Calculated properties

* Cd2TeSe in P-4m2: r2SCAN+rVV10 formation energy per atom -0.61 eV per atom
* ThMgAu<sub>2</sub> in #225: r2SCAN formation energy per atom -0.70 eV per atom
* Ga8AsP7Se32 in I222: optB86b-vdW formation energy per atom -0.22 eV per atom
* LuAg<sub>4</sub> in #87: r2SCAN formation energy per atom -0.20 eV per atom
* CaCo<sub>2</sub>O<sub>4</sub> in #59: r2SCAN+U formation energy per atom -1.88 eV per atom
* HfW<sub>17</sub>Se<sub>36</sub> in #187: r2SCAN+rVV10 formation energy per atom -0.63 eV per atom
* NaTiBO<sub>4</sub> in #82: r2SCAN formation energy per atom -2.78 eV per atom
* Bi<sub>8</sub>BeIr<sub>7</sub>O<sub>32</sub> in #1: r2SCANh formation energy per atom -1.00 eV per atom
* Ti<sub>6</sub>AuZn in #200: r2SCAN+rVV10 formation energy per atom -0.25 eV per atom
* CrFeP in Pnma: r2SCAN formation energy per atom -0.51 eV per atom
* CoNiSi<sub>4</sub> in #123: r2SCAN formation energy per atom -0.42 eV per atom
* HfTi<sub>2</sub>N<sub>2</sub> in #71: PBEsol formation energy per atom -1.68 eV per atom
* Ni<sub>5</sub>AsSe<sub>2</sub> in #139: r2SCAN+rVV10 formation energy per atom -0.26 eV per atom
* AuCu3-type YIn<sub>3</sub>: r2SCAN+rVV10 formation energy per atom -0.55 eV per atom
* AgCuHgSiS4 in I-4: r2SCAN formation energy per atom -0.46 eV per atom
* Ru5ZnGe4 in P4/mmm: r2SCAN formation energy per atom -0.20 eV per atom
* Ni<sub>6</sub>SiB<sub>2</sub> in #71: r2SCAN formation energy per atom -0.35 eV per atom
* Y2S3 in R-3m: r2SCAN+rVV10 formation energy per atom -2.31 eV per atom [observed: Y2S3 (P21/m): formation enthalpy -1180 kJ/mol (298 K)]
* Tl4Nb4O13 in R3m: r2SCAN formation energy per atom -2.20 eV per atom
* MnCoAl in I4mm: r2SCAN formation energy per atom -0.36 eV per atom
* Sc<sub>5</sub>SiTe<sub>5</sub> in #8: r2SCAN formation energy per atom -1.30 eV per atom
* MoPd<sub>2</sub> in #71: r2SCAN formation energy per atom -0.08 eV per atom
* FeNi<sub>8</sub> in #12: r2SCAN formation energy per atom -0.05 eV per atom
* Sr<sub>3</sub>Sc<sub>2</sub>O<sub>6</sub> in #139: r2SCAN+rVV10 formation energy per atom -3.44 eV per atom